NaAgAl2F8 in Amm2, orthorhombic by an optimally tuned hybrid (PBE-based, with a spin-orbit correction) -> calculated band gap indirectness (E_dir − Eg) from the optimally tuned hybrid 0.00 eV
CsCu2VSe4 in Ama2 by an optimally tuned hybrid (PBE-based, with a spin-orbit correction) -> calculated band gap indirectness (E_dir − Eg) from the optimally tuned hybrid 0.13 eV